Calculated properties

crystal  symmetry  case  functional  remark  result
amorphous SiO2/HfO2 interface modified by an oxide layer of 75 at.% Zr and 25 at.% Ce on a cation basis  -  -  r²SCAN  a learned potential made the glass  ΔVt -0.289 V; added thickness 2.74 Å; energy per cation with respect to the bulk crystalline oxide 0.394 eV
I4/mcm Zr2Si(211) on R-3m PdCoO2(01-12)  -  -  r2SCAN+rVV10  -  ideal work of separation (W_sep) 3.65 J m-2; shortest distance across the interface 1.92 Å; contact potential -0.944 eV
SrMgAg2  P63/mmc  -  r²SCAN  -  theoretical band gap 0.00 eV
Ia-3 La2O3(110)/Fd-3m Si(110) interface  -  -  r2SCAN+rVV10  -  ideal work of separation (W_sep) 1.95 J m-2; shortest distance across the interface 1.70 Å; interface dipole -3.75 eV
Fm-3m Pt(110) on Fddd Sc2Te3(001)  -  -  r2SCAN+rVV10  -  shortest distance across the interface 2.54 Å; interface dipole 0.774 eV
NbFeSb (niobium iron antimonide)  F-43m  -  r²SCAN  -  magnetic moment per atom 0.00 μ_B/atom
Cmcm ZrSi2(010)/Fm-3m HfO2(111) interface  -  -  r2SCAN+rVV10  -  shortest distance across the interface 2.22 Å; interface dipole -0.567 eV
P6222 NbSi2(0001)/R3m InSe(0001) interface  -  -  r2SCAN+rVV10  -  shortest distance across the interface 2.65 Å; interface dipole -0.523 eV
R-3m TlBiTe2(10-14)/F-43m AlP(110) interface  -  -  r2SCAN+rVV10  -  ideal work of separation (W_sep) 0.534 J m-2; shortest distance across the interface 2.47 Å; interface dipole -0.756 eV
Fm-3m MgS(100) on a P2/c InNbO4(110) substrate  -  -  r2SCAN+rVV10 with HSE06 band edges  -  VBO (film relative to the substrate) 1.93 eV; CBO (film relative to the substrate) 0.892 eV
Fm-3m BaTe(100) on Fm-3m CaO(100)  -  -  r2SCAN+rVV10  -  ideal work of separation (W_sep) 0.485 J m-2; shortest distance across the interface 2.94 Å; interface dipole 0.874 eV
Pm-3n V3Sn(111) on a Pnma TaVO5(010) substrate  -  -  r2SCAN+rVV10 with HSE06 band edges  this method failed a lab check: a barrier's change between two metals on one substrate  n-type Schottky barrier height 0.0667 eV; p-type Schottky barrier height 3.43 eV
F-43m LiAlSi(110) on R-3m Ba2NF(10-14)  -  -  r2SCAN+rVV10  -  ideal work of separation (W_sep) 0.994 J m-2; shortest distance across the interface 1.86 Å; interface dipole 2.79 eV
TiAl on InAlAs2(001)  -  -  r2SCAN with HSE06 band edges  this method failed a lab check: a barrier's change between two contacts on one III–V crystal; this method failed a lab check: a barrier's change between two nitrides or other such compounds on Si or Ge  n-type Schottky barrier height 0.473 eV; p-type Schottky barrier height 0.887 eV
Aea2 Si2CN4(100)/P41212 SiO2(100) interface  -  -  r2SCAN+rVV10  -  shortest distance across the interface 1.63 Å
I4/mmm Sr4As2O(001)/P42/mnm SnO2(100) interface  -  -  r2SCAN+rVV10  -  ideal work of separation (W_sep) 1.23 J m-2; shortest distance across the interface 2.27 Å; interface dipole -2.85 eV
Pm-3m LaPd3(110)/I41/amd TiO2(101) interface  -  -  r2SCAN+rVV10  -  shortest distance across the interface 2.21 Å; interface dipole -1.54 eV
P2/c YTaO4(11-1)/I4/mmm Ca4Bi2O(001) interface  -  -  r2SCAN+rVV10  -  ideal work of separation (W_sep) 0.681 J m-2; shortest distance across the interface 2.32 Å; interface dipole -0.112 eV
P63mc ZnO(10-10) on C2/c ZnSiO3(110)  -  -  r2SCAN+rVV10  -  ideal work of separation (W_sep) 1.12 J m-2; shortest distance across the interface 1.95 Å; interface dipole -0.936 eV
P213 CoSi(110)/F-43m ScPtSb(110) interface  -  -  r2SCAN+rVV10  this method failed a lab check: work of separation  ideal work of separation (W_sep) 2.81 J m-2
Fm-3m Au(111)/I41/a CaMoO4(101) interface, fit 2  -  -  r2SCAN+rVV10  this method failed a lab check: work of separation  ideal work of separation (W_sep) 0.581 J m-2
monolayer phosphorene/PdTe2 interface  -  -  r2SCAN+rVV10 with HSE06 band edges  this method failed a lab check: a barrier's change between two contacts, against spectra  n-type Schottky barrier height 0.797 eV; p-type Schottky barrier height 0.720 eV
I4/mcm CuAl2(101)/P63mc CdS(11-20) interface, fit 3  -  -  r2SCAN+rVV10  this method failed a lab check: work of separation  ideal work of separation (W_sep) 1.06 J m-2
Cmc21 Si2N2O(110) on a Fm-3m BaS(100) substrate  -  -  r2SCAN+rVV10 with HSE06 band edges  -  VBO (film relative to the substrate) -1.52 eV; CBO (film relative to the substrate) 2.07 eV
P4/nmm SnO(001)/Pm-3m LaAlO3(100) interface  -  -  r2SCAN+rVV10  -  ideal work of separation (W_sep) 0.692 J m-2; shortest distance across the interface 2.12 Å; interface dipole 1.36 eV
tetradymite-type Sb2SeTe2  -  -  r2SCAN+D4  -  shear elastic modulus 18 GPa; Young's modulus of elasticity 45 GPa
P4/mmm TaRu(101) on a R3c LiNbO3(11-20) substrate  -  -  r2SCAN+rVV10 with HSE06 band edges  this method failed a lab check: a barrier's change between two metals on one substrate  n-type Schottky barrier height 0.950 eV; p-type Schottky barrier height 4.09 eV
Tm on InGaP2(110)  -  -  r²SCAN  -  γ_int -3.59 J m-2
BaIrGa6  P4/mmm  (113) surface  r²SCAN  -  surface energy σ 0.98 J m-2
P6/mmm YB2(10-11)/Pca21 ZrO2(100) interface  -  -  r2SCAN+rVV10  -  shortest distance across the interface 1.48 Å; interface dipole -0.813 eV
PtSeTe/BiOBr vdW heterojunction  -  -  r2SCAN+rVV10 with HSE06 band edges  unreliable, as it has next to no gap; this method failed a lab check: barrier for holes  VBO (bottom layer relative to the top layer) -3.07 eV
Pnma Ru2Si(001)/R-3 CaSnO3(10-14) interface  -  -  r2SCAN+rVV10  this method failed a lab check: work of separation  ideal work of separation (W_sep) 1.99 J m-2